At the rev-vdW-DF2 level, MoO$_{2}$Br$_{2}$ adsorbed on (112)-oriented, Si-terminated tetragonal MoSi$_{2}$ after prior adsorption of 5.6 I atoms/nm² (1.24 nm² cell) (remark: the search may have missed a lower arrangement of the layer; a rough estimate, and no saddle) shows a penetration barrier through the adlayer, relative to the gas-phase molecule of 0.17 eV.
According to rev-vdW-DF2, W(CH$_{3}$)$_{6}$ adsorbed on (112)-oriented, Si-terminated tetragonal WSi$_{2}$ after prior adsorption of 6.4 Cl atoms/nm² (1.24 nm² cell) (remark: the layer has a lower arrangement that the search missed; may include a further rebuilding of the surface; a rough estimate, and no saddle; the path's top lies elsewhere) has a penetration barrier through the adlayer, relative to the gas-phase molecule of 1.88 eV.
At the optB88-vdW//rev-vdW-DF2 level, H$_{2}$(ad) on a Rh(211) slab preloaded with 2.2 acac ligands per nm² (1.78 nm² cell, acac: acetylacetonate) (remark: a rough estimate, and no saddle) shows a penetration barrier through the adlayer, relative to the gas-phase molecule of 0.19 eV.
According to r2SCAN+rVV10//rev-vdW-DF2, TiI4 adsorbed on Al-terminated Al3Ti(110) precovered with 3.6 CH3CH(CH2)CH3 per nm² (1.4 nm² cell) (remark: a rough estimate, and no saddle; the path's top lies elsewhere) has a penetration barrier through the adlayer, relative to the gas-phase molecule of 0.95 eV.
At the r2SCAN+rVV10//rev-vdW-DF2 level, Al(CH$_{3}$)$_{2}$Cl on RuAl(100), Al termination, precovered with 2.5 (EtCp) per nm² (1.61 nm² cell) (remark: the search may have missed a lower arrangement of the layer; a rough estimate, and no saddle) shows a penetration barrier through the adlayer, relative to the gas-phase molecule of 0.07 eV.